Calculated properties

GGA-PBEsol gives Ba7Bi3O2 (space group I4/mmm) a density of states within about 0.4 eV of the Fermi level of 0.449 states/eV per atom.
rMS-RPBEl gives rhombohedral ScIn<sub>3</sub>GaN<sub>5</sub> (space group R3m, No. 160) a mean electron mass of 0.10 m_e.
rSCAN gives Hg at the Au position (Hg<sub>Au</sub>) in cubic AuNiSb (space group F-43m, No. 216) (1 of 8 replaced) a density of states within about 0.4 eV of the Fermi level of 0.521 states/eV per atom.
HSE12s predicts that a (001)-cut slab of ScVSb (thickness: approx. 13 Å, indexing: ordered cell) has a density of states within about 0.2 eV of the Fermi level of 0.479 states/eV per atom.
GGA-PBEsol gives hexagonal CaYS<sub>2</sub> (space group P6<sub>3</sub>/mmc, No. 194) a density of states within about 0.2 eV of the Fermi level of 0.330 states/eV per atom, a shear modulus (Hill average) of 47.17 GPa, a Young's modulus (Hill average) of 117.8 GPa, an elastic constant C11 of 134.0 GPa, an elastic constant C12 of 45.25 GPa and an elastic constant C13 of 50.35 GPa.
r²SCAN predicts that NbGe2 (space group P6422) has an energy of formation of -0.33 eV/atom. In experiments on it, the formation enthalpy is -87.1 kJ/mol (hexagonal, 298 K, derived from disproportionation temperature and thermodynamic data).
GGA-PBEsol gives a C atom occupying a N lattice site (next to 2 Al, 1 Ga and 1 In) in InGaAl3N5 (space group #8) (1-in-15 replacement) a net spin moment of the cell of 1 μB and a largest spin moment on one atom of 0.301 μB.
LDA predicts that an atomically thin sheet of monoclinic Nb<sub>2</sub>Sn<sub>3</sub>S<sub>6</sub>Se<sub>4</sub> (space group Cm, No. 8) (1 layer thick) (remark: doubtful) has an electron affinity of 5.68 eV.
r²SCAN gives the orthorhombic Ag<sub>2</sub>ZnF<sub>5</sub>(001) surface (space group Cmcm, No. 63) (slab thickness = 5.3 Å) a work function of 6.64 eV.
r²SCAN predicts that a neutral N monovacancy (V<sub>N</sub>) (site 1 of 2) in hexagonal Y<sub>4</sub>ZnN<sub>3</sub> (space group P6<sub>3</sub>/mmc, No. 194) (48-atom host supercell, chemical potentials taken from the elemental phases) has a defect formation energy of 4.12 eV.
HSE gives the tetragonal Sr<sub>2</sub>IrNiO<sub>6</sub>(100) surface (space group I4/m, No. 87) (slab thickness = 8.2 Å) a net moment of 0.37 μB/atom.
GGA-PBEsol predicts that a neutral Sc interstitial in Sc5As4Se (space group I4/m) (30-atom cell) has a density of states within about 0.4 eV of the Fermi level of 0.427 states/eV per atom.
PET-OMAD-S (machine-learned potential) gives Y at the Zr position (Y<sub>Zr</sub>) in cubic Laves phase ZrCo<sub>2</sub> (1 of 8 replaced) a substitution energy of 0.66 eV.
r²SCAN predicts that the cubic MgPtCuIn(110) surface (space group F-43m, No. 216) (slab thickness = 4.5 Å) has a surface energy of 1.00 J/m2.
PET-MAD-S 1.6 (machine-learned potential) gives zinc-blende AlP (space group F-43m, No. 216) a volume of 20.5 Å³/atom.
GGA-PBEsol predicts that the hexagonal Zr<sub>4</sub>GeC<sub>2</sub>S(11-20) surface (space group P-6m2, No. 187) (slab thickness = 8.4 Å) has a work function of 3.25 eV.